{"compound": "homogeneous gas reaction in which Pt(CH3)2(CO)2 oxidatively adds NH3 to afford PtH(CH3)2(NH2)(CO)2", "method": "ωB97M-V//ωB97X-D3(BJ)", "remark": "this method missed its lab check on transition metals' reaction enthalpies", "ΔH_rxn at 298 K [kJ mol⁻¹]": 164.2, "Gibbs free energy of reaction at 100 °C and 1 bar [kJ mol⁻¹]": 219.7, "Gibbs free energy of reaction at 200 °C and 1 bar [kJ mol⁻¹]": 234.8, "Gibbs free energy of reaction at 300 °C and 1 bar [kJ mol⁻¹]": 249.8, "Gibbs free energy of reaction at 400 °C and 1 bar [kJ mol⁻¹]": 264.7}
{"compound": "metal-ferroelectric-metal stack of (001)-oriented P4mm BaTiO3 and Ag(001) electrodes at zero bias", "system": "17 cation planes thick, ending in BaO, fcc Ag strained to fit the film, abrupt single-domain model, at the interface that the polarization points away from", "method": "r2SCAN+rVV10", "remark": "not checked against measurements", "areal density of contacts between oxygen in the film and silver in the electrode [per nm²]": 6.4, "shortest contact distance between film O and electrode Ag atoms [angstrom]": 2.35, "⟨d⟩ of O(film)–Ag(electrode) contacts [angstrom]": 2.35, "areal density of contacts between barium in the film and silver in the electrode [per nm²]": 31.8, "shortest contact distance between film Ba and electrode Ag atoms [angstrom]": 3.10, "⟨d⟩ of Ba(film)–Ag(electrode) contacts [angstrom]": 3.64}